Simulation summary

## Mo(110) with one threefold-site O atom per two top-layer Mo atoms (2×1 periodicity), surface Mo atom (bonded to H, O and 10 Mo; 1.2 Å below the adsorbate-free surface's top heavy atom) beside reacted CF3COOH (split into C2F3O2 (on Mo) and H (on Mo)), 0.89 nm⁻² coverage
r2SCAN+rVV10 results
remark: other products may be lower
r(Mo-H): 2.03 Å
r(Mo-O): 2.03 Å
smallest bond length d(Mo–Mo): 2.61 Å
largest bonded Mo–Mo distance: 3.18 Å

## In in place of Hf at the 180° domain wall on (010) in polar orthorhombic (Pca21) Hf0.5Zr0.5O2, with the tetragonal pattern reversed and the polar layers in register, which is locally Pbca, cations ordered in planes that alternate along c, charge -1, defect at (0, 0, 0) of the non-polar parent's cell, one defect per 53 Å² of wall, wall moving with oxygen crossing the cation plane
PBEsol on r2SCAN+rVV10 geometries results
remark: not checked against measurements; uncorrected for its images' field, which can attract the wall
migration barrier for the domain-wall step through the defect, easier direction: 0.836 eV
energy barrier for the domain wall to step through the defect in the harder direction: 0.866 eV
largest overall uphill energy for the domain wall to get past the defect, easier of the two directions: 0.841 eV
overall energy barrier for the domain wall to pass the defect, harder direction: 0.866 eV

## Pca2₁ HfO2 with 12.5% Sc on cation sites, compensated by vacancies on 3.12% of O sites, (111) film, biaxial strain ε = 0%, one quasi-random cation arrangement in a Hf28Sc4O62 cell
r2SCAN+rVV10 results
remark: not checked against measurements
unit-cell dimension a: 5.198 Å
unit-cell dimension along the b axis: 5.035 Å
lattice constant c: 5.066 Å

## ZnF2 (110) with one ZnF2 unit added, reaction Zn(CH3)2* → Zn(CH3)2(g) at the added Zn atom (originally bonded to 5 F), A = 1.65 nm² per surface cell
RPBE//r2SCAN+rVV10 results
remark: not checked against measurements; a state may be metastable
etch product desorption energy: -0.51 eV

## clean W(110), reaction Hf(MeCp)2Me2 → Hf(MeCp)Me2* + MeCp* (Hf(MeCp)2Me2 = dimethylbis(methylcyclopentadienyl)hafnium), slab cell with a surface area of 1.13 nm²
RPBE//r2SCAN+rVV10 results
remark: not checked against measurements; other bonds change too
reaction energy with the products still adsorbed, referenced to the separated reactants: 0.83 eV

## a shorted capacitor of polar (Pca21) Hf0.5Zr0.5O2 (001) between Ti-ended TiN(111) electrodes, 8 cation planes thick, ordered alloy, rock-salt TiN strained to fit the film, abrupt single-domain model, polarization counted from cubic fluorite, with 1/2 F added for each outermost cation at its top interface, polarized away from the top interface
TASK on r2SCAN+rVV10 geometries results
remark: not checked against measurements; the reference film became distorted at an interface
top-interface n-type SBH change from its stoichiometric value: -0.35 eV

## unimolecular gas-phase decomposition of SnF4(CO) to SnF4 + CO
B2GP-PLYP-D3(BJ)//ωB97X-D3(BJ) results
remark: not checked against measurements
bond dissociation energy (BDE) at 0 K: 0.26 eV

## cubic diamond (carbon), substitutional Ga (GaC), ground-state configuration in each charge state
HSE06 results
remark: a charge isn't stable at this strain
ΔEf at +2% biaxial strain in the (001) plane, lowest-energy defect orientation, q = +1, EF = E_VBM: -936 meV